Calculated properties

formula, symmetry, method, average Bader volume per Mg atom [Å³], average Bader volume per Ti atom [Å³], average Bader volume per In atom [Å³]
Mg-Ti-In compound Mg3Ti3In2, Pm, r²SCAN, 7.0, 20.7, 37.4